Calculated properties

crystal; system; method; remark; result
aqueous-phase hydrolysis of the Zr-O linkage by H3O⁺ in the ZrF3-OZr(OH)3 cluster representing ZrO2; reactants plus 3 explicit H2O, etchant conc. 1 M, hydrolysis route; ωB97M-V/SMD//B3LYP-D4; "this method missed its lab check; includes the metal's uptake of water; the metal may hold too few waters; forms with a further bridge, which can be much lower, were left out"; electronic energy of the reactant complex relative to the separated reactants -205.4 kJ/mol
clean (111) surface of copper; "C atom (bonded to 3 H and C; 6.6 Å above the adsorbate-free surface's top heavy atom) of intact adsorbed Si(OEt)4, coverage = 0.67/nm2"; r2SCAN ΔSCF on r2SCAN+rVV10 geometries; not checked against measurements; initial-state part of the C 1s shift (relative to C bonded to 3 H and C in gaseous Si(OEt)4, after adding the adsorbate-free surface's work function) 1.75 eV